Formula	Symmetry	Theory	Absorption of a small sphere in water (400 to 700 nm) [μm²/μm³]	Absorption of a small sphere in water (700 to 1350 nm) [μm²/μm³]
Cu₂AgZn₈	C2/m	r2SCAN meta-GGA	10	2.5
Zr₆PtGa	Pm3̄	r2SCAN meta-GGA	15	3.3
Er3AlC	Pm-3m	r2SCAN meta-GGA	10	4.9
GdCoC	P4₂/mmc	r2SCAN meta-GGA	17	4.9
Ni₅CuGe₃	P6₃/mcm	r2SCAN meta-GGA	19	7.3
Sr₂Pd₄AgSb₃	P4̄m2	r2SCAN meta-GGA	27	9.4
ScCoIrAl	F4̄3m	r2SCAN meta-GGA	18	4.4
Cu₆AgGa	P6̄m2	r2SCAN meta-GGA	22	2.1
TiCoPdSn	F4̄3m	r2SCAN meta-GGA	11	5.7
ZrAuZn	P-62m	r2SCAN meta-GGA	14	3.6
LaRh6As4	P-6m2	r2SCAN meta-GGA	12	4.5
GdOs₂Si₂	I4/mmm	r2SCAN meta-GGA	17	9.1
EuPb₂Bi	P4/mmm	r2SCAN+rVV10	15	2.8
Y₂Ag₃ZnAl₄	P4̄m2	r2SCAN meta-GGA	20	6.3
Sr₂Ag₃In₂	Cmcm	r2SCAN meta-GGA	20	6.9
BaNi2Rh	R-3m	r2SCAN meta-GGA	16	2.8
TaPdB	Cmcm	r2SCAN meta-GGA	12	4.4
CaMgPt	Pnma	r2SCAN meta-GGA	25	5.7
La₂Pd₄InSn	P3̄m1	r2SCAN meta-GGA	24	6.5
NbW₂	Fmmm	r2SCAN meta-GGA	12	4.0
Rh₂InSi₂	I4/mmm	r2SCAN meta-GGA	14	8.3
Mg₃Ni₂PtIn₃	P6̄2m	r2SCAN meta-GGA	13	5.0
Er₂Ni₃B₆	Cmmm	r2SCAN meta-GGA	19	4.5
Sr₂InGa₃Al₄	P4̄m2	r2SCAN meta-GGA	9.3	4.9
Ac₃GeSe₂	Immm	r2SCAN+rVV10	14	13
Sr2Pd12Cu5	R-3m	r2SCAN meta-GGA	18	5.9
CuAgZnAl	P4mm	r2SCAN meta-GGA	11	4.5
Zr₂Cu₂Al₃	Cmcm	r2SCAN meta-GGA	16	4.7
InHf₅S₈	C2/m	r2SCAN meta-GGA	15	11
Hf₄Ir₇Ge₆	Im3̄m	r2SCAN meta-GGA	6.6	2.1
V₆NiRu	Pm3̄	r2SCAN meta-GGA	10	2.3
La₅RuIr₂	Cm	r2SCAN meta-GGA	15	5.4